First-principles data

Calculations on tetragonal BaAu₇As (#129) with r²SCAN yield a density of 13.94 g/cm³, an energy above competing phases of 50 meV/atom, a cohesive energy of 3.52 eV/atom and a states at Fermi level of 0.35 per eV per atom.
Calculations on sulvanite Cu3NbTe4 (P-43m) with HSE yield a theoretical band gap of 1.58 eV.
Calculations on orthorhombic ReOsB₆ (#44) with GGA-PBE yield a formation energy of -0.18 eV per atom.
With r2SCAN+rVV10, we obtain for trigonal Cu₃BrCl₂ (#156) a density of 4.74 g/cm³, an energy above competing phases of 24 meV/atom and a cohesive energy of 3.23 eV/atom.
With GGA-PBE, we obtain for Cr3B2 (P4/mbm) a formation energy of -0.43 eV per atom.
With r²SCAN, we obtain for hexagonal Gd₂RhAs₂ (#194) a largest atomic moment of 7.04 μB, a magnetisation of 0.00 T, a size of the spin polarisation at Fermi level of 0.0 % and a lead of parallel spins over the best other order of -6 meV per magnetic atom.
With r2SCAN+U+rVV10, we obtain for triclinic PbFe₄As₁₀O₂₂ (#2) a magnetic moment of 0.00 μB per atom.
With GGA-PBE, we obtain for hexagonal YPdSb (#186) a magnetic moment of 0.00 μB per atom.
Calculations on tetragonal KCuMnSe₂ (#119) with r²SCAN yield a density of 4.58 g/cm³, an energy above competing phases of -17 meV/atom and a cohesive energy of 3.56 eV/atom.
Calculations on rhombohedral KTe₄ (#148) with r2SCAN+rVV10 yield a magnetic moment of 0.00 μB per atom.
With r²SCAN, we obtain for hexagonal SrAgP (#194) a density of 5.38 g/cm³, an energy above competing phases of -56 meV/atom and a cohesive energy of 3.57 eV/atom.
With r2SCAN+rVV10, we obtain for orthorhombic K₂PdSb₂ (#63) a volume of 32.0 Å³ per atom.
Calculations on tetragonal Pb₂Hg₄CdF₁₀ (#139) with r²SCAN yield a density of 8.83 g/cm³, an energy above competing phases of 28 meV/atom and a cohesive energy of 2.97 eV/atom.
Calculations on triclinic BaS₂O₇ (#1) with HSE yield a theoretical least direct gap of 7.30 eV, a density of 2.71 g/cm³ and an energy above competing phases of -15 meV/atom.
With r²SCAN, we obtain for tetragonal SrCu₄Sb₃ (#123) a formation energy of -0.24 eV per atom.
Calculations on rock-salt RbCl (Fm-3m) with r²SCAN yield a density of 2.77 g/cm³ and a cohesive energy of 3.25 eV/atom. In experiments on it, the density is 2800 kg/m³, or 2.8 g/cm³ (cubic, 298 K) and the cohesive energy is 3.3 eV per atom.
With r²SCAN, we obtain for RbAu(CN)2 (R-3m) a density of 3.49 g/cm³, an energy above competing phases of 126 meV/atom and a cohesive energy of 4.95 eV/atom.
Calculations on RbBaCrF5 (I4/mmm) with r2SCAN+U+rVV10 yield a largest atomic moment of 2.84 μB, a magnetisation of 0.00 T and a lead of parallel spins over the best other order of -147.5 meV per magnetic atom.
With HSE, we obtain for monoclinic Mg₂Zn₃S₅ (#5) a theoretical least direct gap of 3.81 eV.
With r²SCAN, we obtain for orthorhombic CsGeCl₃ (#36) an electronic permittivity by r2SCAN of 2.78.
Calculations on trigonal ZnBe₄S₅ (#156) with r2SCAN, on the structure from HSE06, of the electrons alone, at long wavelengths yield a refractive index in r2SCAN of 2.249 and a birefringence in r2SCAN of 0.030.
With GGA-PBE, we obtain for trigonal LiSrAuGe (#156) a volume of 24.3 Å³ per atom.
With r²SCAN, we obtain for tetragonal Bi₂ScO₄Br (#123) a formation energy of -2.07 eV per atom.
With r2SCAN+U, we obtain for cubic K₂NiOsO₆ (#225) a density of 5.81 g/cm³ and an energy above competing phases of 49 meV/atom.